crystal; system; theory; remark; result
single Pt atom adsorbed on the bare (-111) surface of monoclinic HfO2; -; r²SCAN+rVV10; the adatom is metastable, as it's lower once it enters or rearranges the surface; "nearest O neighbor distance at the minimum-energy binding site 2.03 angstrom; had at the global-minimum site (zero at the clean surface's outermost atom) 0.14 angstrom; Bader charge at the preferred adsorption site -0.05 e; adatom spin moment magnitude (Hirshfeld) at the preferred adsorption site 0.00 μB"
amorphous SiO2 with a free OH surface concentration of 1.4 × 10¹⁴ cm⁻²; one impact of a neutral 25 eV Ne atom, incident along the normal, aimed at a point 0.1 Å from the highest Si atom, on a line that passes 1.28 Å from O at the top and 1.96 Å from H 0.1 Å above the top, slab at 0 K, at the moment of the greatest force on the projectile; r²SCAN molecular dynamics; "the total energy wasn't well conserved; one trajectory, not a mean; a learned potential made the glass"; instantaneous projectile kinetic energy 5.71 eV